| formula | space group | functional | result |
|---|---|---|---|
| Hg2Te | #160 | r2SCAN+rVV10 | density ρ 9.16 g/cm3; energy relative to the most stable decomposition products 53 meV/atom; cohesive energy per atom 1.38 eV/atom; density of states at the Fermi level 0.27 per eV per atom |
| Li2Nb3O3 | #8 | r2SCAN meta-GGA | density ρ 6.39 g/cm3; energy relative to the most stable decomposition products 122 meV/atom; cohesive energy per atom 5.74 eV/atom; density of states at the Fermi level 0.26 per eV per atom |
| Nb3Ag5 | #123 | r2SCAN meta-GGA | density ρ 9.68 g/cm3; energy relative to the most stable decomposition products 79 meV/atom; cohesive energy per atom 4.13 eV/atom; density of states at the Fermi level 0.51 per eV per atom |
| NiAuO2(NO3) | #2 | r2SCAN+rVV10 | density ρ 6.10 g/cm3; energy relative to the most stable decomposition products 100 meV/atom; cohesive energy per atom 3.91 eV/atom; density of states at the Fermi level 0.04 per eV per atom |
| MgSn3As2Br2 | #166 | r2SCAN+rVV10 | density ρ 4.81 g/cm3; energy relative to the most stable decomposition products 112 meV/atom; cohesive energy per atom 3.24 eV/atom; density of states at the Fermi level 0.13 per eV per atom |
| RbTiCdAs2 | #57 | r2SCAN meta-GGA | density ρ 5.28 g/cm3; energy relative to the most stable decomposition products 99 meV/atom; cohesive energy per atom 3.10 eV/atom; density of states at the Fermi level 0.26 per eV per atom |
| Sr4S3 | Pm-3m | r2SCAN meta-GGA | density ρ 3.36 g/cm3; energy relative to the most stable decomposition products 62 meV/atom; cohesive energy per atom 4.34 eV/atom; density of states at the Fermi level 0.08 per eV per atom |
| TiPd3Si3 | #36 | r2SCAN meta-GGA | density ρ 7.43 g/cm3; energy relative to the most stable decomposition products 44 meV/atom; cohesive energy per atom 5.05 eV/atom; density of states at the Fermi level 0.32 per eV per atom |
| Y2ZrGeTe6 | #166 | r2SCAN+rVV10 | density ρ 5.75 g/cm3; energy relative to the most stable decomposition products 99 meV/atom; cohesive energy per atom 4.46 eV/atom |
| CrSi3 | #11 | r2SCAN meta-GGA | density ρ 4.11 g/cm3; cohesive energy per atom 4.43 eV/atom; density of states at the Fermi level 0.04 per eV per atom |
| Li13Mn17O40 | #2 | r2SCAN+U | density ρ 4.11 g/cm3; energy relative to the most stable decomposition products 13 meV/atom |
| V2MoO7 | P21/c | r2SCAN+U+rVV10 | density ρ 4.86 g/cm3; energy relative to the most stable decomposition products 35 meV/atom |